Crystal	Symmetry	Theory	Result
NaMoO2	R-3m	r2SCAN meta-GGA	transport spin polarization for the optimal current direction 0.0 %; maximal altermagnetic spin-splitting energy 0.00 eV; mean altermagnetic band splitting 0.000 eV
Hf2Ta2O9	P-1	r2SCAN meta-GGA	ρ_calc 9.48 g/cm³; formation energy with respect to competing phases 65 meV atom⁻¹; E_coh 7.52 eV atom⁻¹
LaNI	C2/m	r²SCAN+rVV10	formation energy from the elements -1.5 eV atom⁻¹
C3NCl	P2_1/m	r²SCAN+D4	volume 18 Å3/atom
BaPbBr4	I4_1/amd	r²SCAN+rVV10	formation energy from the elements -1.8 eV atom⁻¹
Rb2Sn2O3	R-3m	DFT (PBE)	ρ_calc 4.40 g/cm³; formation energy with respect to competing phases -64 meV atom⁻¹; E_coh 3.88 eV atom⁻¹
Cs3AuS2	R-3c	r2SCAN meta-GGA	computed band gap 2.5 eV
RbGeBr3	Pna2_1	HSE06 hybrid DFT	computed smallest valence-to-conduction band separation at the same k-point 2.83 eV